With rev-vdW-DF2, we obtain for the (010) surface plane of orthorhombic SnPdZr in #62 (slab thickness = 9.0 Å) a density of states N(E) averaged over approximately EF ± 0.2 eV of 0.836 states/eV per atom.
With vdW-DF3-opt2, we obtain for a (10-10) film of Ti2Sn (about 8 Å thick) a density of states N(E) averaged over approximately EF ± 0.2 eV of 1.222 states/eV per atom.
With r²SCAN, we obtain for the (10-10) surface of Hf2Pd3In in P-3m1 (12.0 Å film) a density of states N(E) averaged over approximately EF ± 0.2 eV of 0.607 states/eV per atom.
With MGGAC, we obtain for monoclinic RhFe5 in #12 a density of states N(E) averaged over approximately EF ± 0.2 eV of 0.519 states/eV per atom, a DOS spin polarization near EF of -56.24 % and a largest atomic spin magnetic moment of 2.953 μB.
Calculations on the (110) surface of HfIrSn in F-43m (4.5 Å film) with r2SCAN+SOC yield a density of states N(E) averaged over approximately EF ± 0.2 eV of 1.249 states/eV per atom.
With r2SCAN+SOC, we obtain for the (100) surface of YAu in Cmcm (5.5 Å film) a density of states N(E) averaged over approximately EF ± 0.2 eV of 0.667 states/eV per atom.
Calculations on BaPdNiZn in R3m with N12 yield a density of states N(E) averaged over approximately EF ± 0.2 eV of 0.509 states/eV per atom and a mean Fermi velocity ⟨vF⟩ of 5.263 10⁵ m/s.
With HSE06, we obtain for the (111) surface plane of cubic Rh3W in #221 (slab thickness = 11.0 Å) a density of states N(E) averaged over approximately EF ± 0.2 eV of 0.509 states/eV per atom.
Calculations on the (100) surface plane of orthorhombic Zr2HfN in #36 (slab thickness = 6.4 Å) with r²SCAN yield a density of states N(E) averaged over approximately EF ± 0.2 eV of 0.834 states/eV per atom.
With PBEsol, we obtain for the (100) surface plane of tetragonal CoBaSi in #129 (slab thickness = 9.7 Å) a density of states N(E) averaged over approximately EF ± 0.2 eV of 0.742 states/eV per atom, a DOS spin polarization near EF of -0.27 % and a largest atomic spin magnetic moment of 0.045 μB.
With WC, we obtain for the (0001) surface plane of D019 Co3Mo (slab thickness = 6.0 Å) a density of states N(E) averaged over approximately EF ± 0.2 eV of 1.040 states/eV per atom, a DOS spin polarization near EF of -46.01 % and a largest atomic spin magnetic moment of 0.779 μB.
Calculations on a freestanding sheet of trigonal Ni3IrSe8 in #164 (1 layer thick) with MS-PBEl yield a density of states N(E) averaged over approximately EF ± 0.2 eV of 0.512 states/eV per atom.
Calculations on the (10-11) surface plane of trigonal Sn7In2 in #162 (slab thickness = 8.5 Å) with MVS yield a density of states N(E) averaged over approximately EF ± 0.2 eV of 0.506 states/eV per atom.
With HSE06, we obtain for the (110) surface plane of cubic FeVTa2 in #225 (slab thickness = 8.7 Å) a density of states N(E) averaged over approximately EF ± 0.2 eV of 0.550 states/eV per atom.
With r²SCAN, we obtain for the (11-20) surface plane of rhombohedral GaCu2NiSc4 in #166 (slab thickness = 4.5 Å) a density of states N(E) averaged over approximately EF ± 0.2 eV of 0.941 states/eV per atom.
Calculations on a (100) slab of IrRu3Hf4 (≈11-Å-thick layer, film plane {110} in the underlying cubic frame, outermost Ru exchanged for Co) with PBEsol yield a density of states N(E) averaged over approximately EF ± 0.2 eV of 0.439 states/eV per atom.